DFT results

## MgAl₂O₄ spinel, Pt interstitial (Ptᵢ)
hybrid DFT (HSE06) results
distance from the Pt atom to its nearest neighbour, O (charge +2): 1.89 Å
distance from the Pt atom to its nearest neighbour, O (charge +1): 1.87 Å
distance from the Pt atom to its nearest neighbour, O (charge 0): 1.90 Å

## tetragonal BaTiO₃ (P4mm), Pt-for-Ti substitution (Pt_Ti)
hybrid DFT (HSE06) results
remark: the perfect host is probably unstable at 0 K; this charge state isn't settled
distance from the Pt atom to its nearest neighbour, O (charge 0): 1.99 Å
displacement of the Pt atom from the lattice site (charge 0): 0.17 Å
distance from the Pt atom to its nearest neighbour, O (charge -2): 2.03 Å
displacement of the Pt atom from the lattice site (charge -2): 0.13 Å